Simulation summary

crystal & symmetry & system & theory & remark & result \\
\hline
Er4UC4 (erbium uranium carbide) & C2/m & - & r²SCAN & - & bulk modulus B0 120 GPa \\
LiYSiO4 & P2_1/c & - & HSE & - & magnetization M 0.00 μB per atom \\
ordered Cd0.75Zn0.25Se & P-43m & - & HSE & - & birefringence at 193 nm from the HSE06 band structure 0.000; refractive index n at 193 nm from the HSE06 band structure 2.58 \\
CaPbTeO6 & P312 & - & r²SCAN & - & ΔHf -1.63 eV atom⁻¹ \\
Cu2InAlTe4 (copper indium aluminum telluride) & I-4 & - & strained cells' levels (r²SCAN, without spin-orbit coupling) & - & hole deformation potential 1.9 eV \\
Mg-Ti-In compound Mg2TiIn4 & Cmmm & - & isotropic Eliashberg theory in PBEsol & - & superconducting critical temperature Tc from the isotropic Eliashberg equations 1.4 K \\
Fe5Ga2Si & P4/mmm & - & r²SCAN & - & ρ 7.67 g/cm3; E_hull (compound itself excluded from the hull) 138 meV atom⁻¹; atomization energy per atom 4.24 eV atom⁻¹; DOS at the Fermi level 0.70 per eV per atom \\
Au2Cd3In & P3m1 & - & r²SCAN & - & ΔHf -0.14 eV atom⁻¹ \\
Bi2(SO4)3 & C2/c & - & HSE & without LO-TO splitting & top zone-centre optical mode 1236 1/cm \\
Ca2Pd2Bi & Fdd2 & (011) surface & r²SCAN & - & γ_surf 0.72 J m⁻² \\
BaY2CoO5 (barium yttrium cobalt oxide) & Immm & - & r²SCAN+U & - & ΔHf -3.14 eV atom⁻¹ \\
Sr2Au3In4 & P-62m & - & r²SCAN, for the best-conducting or the mean polarisation & - & ħω_p of the lowest plasmon (most conductive polarisation or polarisation average) 11.02 eV \\
CoPtF6 (cobalt platinum fluoride) & R-3 & - & r²SCAN & without scattering by spins & κ_lat along the a axis at room temperature from the phonon Boltzmann equation in r2SCAN 8.80 W m⁻¹ K⁻¹; κ_lat,b (300 K, BTE, r2SCAN) 8.80 W m⁻¹ K⁻¹; lattice thermal conductivity κL in the c direction at room temperature from the phonon BTE with the r2SCAN functional 12.87 W m⁻¹ K⁻¹; isotopically pure average lattice thermal conductivity at room temperature (r2SCAN, BTE) 10.17 W m⁻¹ K⁻¹; largest eigenvalue of κ_lat (r2SCAN, phonon BTE, T = 300 K) 12.87 W m⁻¹ K⁻¹ \\
NaCaP & P-62m & - & r²SCAN0 & - & magnetization M 0.00 μB per atom \\
ZrNbSb (zirconium niobium antimonide) & Pnma & - & r²SCAN & - & ρ 8.08 g/cm3; E_hull (compound itself excluded from the hull) 7 meV atom⁻¹; atomization energy per atom 5.51 eV atom⁻¹; DOS at the Fermi level 0.45 per eV per atom \\
Cu2InAlSe2S2 & P1 & - & phonons at Γ and the response to a field (r²SCAN) & - & zero-frequency dielectric constant ε(0) given to AMSET 10.2; effective polar optical phonon energy 32 meV \\
Sc5Tc & C2/m & (201) surface & r²SCAN & - & γ_surf 1.20 J m⁻² \\
smithite (AgAsS2) & C2/c & - & HSE & - & HSE06 hole complexity factor 1.2; mh* in the lightest direction (HSE06) 1.08 m0; HSE06-calculated hole mass mh along the highest-mass direction 3.07 m0; smallest HSE06-calculated vertical energy distance from the hole band to the next band near the VB edge 0.00 eV; assured hole complexity factor calculated with the HSE06 hybrid functional 1.2; assured HSE06 hole DOS effective mass 2.09 m0 \\
Li2SnSe3 & Cc & - & r²SCAN's bands fitted to HSE06's (with spin-orbit coupling) & - & electronic band gap used (HSE06 hybrid functional, spin-orbit effects included) 2.13 eV \\
CuAl5S8 (copper aluminum sulfide) & P-42m & - & Boltzmann equation in the hybrid HSE06 & - & coherence fraction κC/κL at room temperature (HSE06, BTE) 2.96 %; κph anisotropy ratio (max/min, 300 K, HSE06-BTE) 2.00; κL along the lowest-κL direction (HSE06, 300 K) 4.14 W m⁻¹ K⁻¹; avg. phonon linewidth/frequency (300 K, BTE, HSE06) 1.50 %; average κL at room temperature (HSE06, BTE) 6.91 W m⁻¹ K⁻¹ \\
CaCu2Si (calcium copper silicide) & P2_1/c & - & r²SCAN & - & shear modulus μ 41.4 GPa; tensile modulus 107 GPa \\
U-Ni-Cu compound UNi4Cu & F-43m & - & r²SCAN & - & volume per atom 13.0 A^3/atom \\
potassium metaarsenate & P2_12_12_1 & - & HSE06+D3 & - & maximum phonon frequency ω_max at Γ (HSE06, no NAC) 980 1/cm; relative contribution of the most intense peak to the total infrared intensity at the HSE06 level 19 %; HSE06 integrated intensity of the strongest infrared band 377 km/mol per formula unit; volume-normalized sum of all IR mode intensities calculated with HSE06 23.13 km/mol per Å³; strongest IR-active phonon frequency from the HSE06 hybrid functional 734 1/cm \\
Hf2O (hafnium oxide) & Pnnm & (120)-oriented surface & r²SCAN & - & work function Φ 3.76 eV \\
Fe2BiO (iron bismuth oxide) & I4_1/amd & (114)-oriented surface & r²SCAN & perhaps lowered by a distortion & γ_surf 0.41 J m⁻² \\
open-framework silicon (Si24) & Cmcm & - & HSE06 with spin-orbit coupling where it matters, at 300 K & - & n-type DOS effective mass md* at the HSE06 level 1.29 m0 \\
Co-Ru compound CoRu3 & P6_3/mmc & - & LDA & - & ρ 12.27 g/cm3; E_hull (compound itself excluded from the hull) 36 meV atom⁻¹; DOS at the Fermi level 0.93 per eV per atom \\
GaGeTe3 & P-31m & - & ensemble Monte Carlo (on r²SCAN's valleys corrected by HSE06) & - & maximum of the electron velocity–field curve 0.456 10⁷ cm/s; electric field to reach 90% of the maximum electron drift velocity 35 kV/cm; Monte Carlo electron mobility along the field 150 cm²/Vs; mean electron velocity over the first 50 nm of travel (E = 100 kV/cm) 0.79 10⁷ cm/s \\
MgMn5O8 (magnesium manganese oxide) & I-4m2 & - & r²SCAN+U & - & shear modulus μ 55 GPa; tensile modulus 146 GPa \\
SrFeIrO6 & P312 & (11-22) surface & r²SCAN & - & γ_surf 0.75 J m⁻² \\
Na8Sr & I4/mmm & - & r²SCAN & - & ΔHf 0.02 eV atom⁻¹ \\
orthorhombic yttrium chromite & - & start: r²SCAN & G0W0@r²SCAN & - & r2SCAN+G0W0 band gap 3.88 eV; smallest direct QP gap between same-spin bands from single-shot GW on r2SCAN 3.92 eV; CBM spin splitting (G0W0, r²SCAN starting point) 0.00 eV; valence band edge spin splitting (G0W0 on r2SCAN) 0.00 eV \\